Calculated properties

[r2SCAN] Li2CdSiS4 (I-4): G_VRH = 19.08 GPa, Hill-averaged Young's modulus = 49.94 GPa, C11 = 60.91 GPa, C12 = 28.99 GPa, C13 = 38.16 GPa
[MACE-MPA-0 (machine-learned potential)] ZrTaCSi (R3m): average volume per atom = 15.0 Å³/atom
[PBE+U] ScCoBO4 (Pmc21): magnetic moment = 0.00 μB/atom
[r2SCAN] Ba2HfTaO6 (P4/mmm), ε = -3.6% along [001], all other strain components zero: computed energy gap = 0.00 eV